| Crystal | Case | Theory | Ga–P distance to the leaving group [Å] | Absolute value of the imaginary frequency [cm^-1] |
|---|---|---|---|---|
| second TS in the aqueous Ga-P bond-breaking reaction between H<sub>3</sub>PO<sub>4</sub> and the Ga(OH)<sub>2</sub>(H<sub>2</sub>O)-PH<sub>2</sub> cluster model of GaP | 4 further explicit waters, etchant at 1 mol/L, a path on which the metal first binds the new group; at this point: H transfer | B3LYP-D4/C-PCM | 2.370 | 1136 |